With ωB97X-D3(BJ), we obtain for gaseous LaCl3(NHMe2) (name: trichloro(dimethylamine)lanthanum) a center–ligand internuclear distance R(La–Cl) of 2.631 Å, an internuclear separation R(La–N) of 2.567 Å, a Cl–La–Cl angle of 120 deg, a smallest Cl–La–N bond angle of 92 deg and a largest ∠Cl–La–N of 93 deg.